At the rev-vdW-DF2 level, the reaction CH2C(CH)CH2O* → CH2C(C)CH2O* + H* on Ru(10-15) (remark: this method missed its lab check) shows an Ea from the adsorbed reactant of 0.10 eV.